DFT results

rev-vdW-DF2 predicts that PF$_2$ on Co/Si-terminated CoSi(100) has a d$_{min}$(P–Co), adsorbate P to surface Co of 2.07 Å, a d$_{min}$(P–Si), adsorbate P to surface Si of 2.25 Å and a F-P bond length of the adsorbed species of 1.60 Å.
r2SCAN+rVV10 predicts that PH$_3$ on bare CoSi$_2$(111) terminated by a Si-Co-Si trilayer (molecularly adsorbed at 0.91 per nm²) has a d$_{min}$(P_ads-Co_surf) of 2.15 Å and a largest Δr(P–H) upon adsorption of -0.003 Å.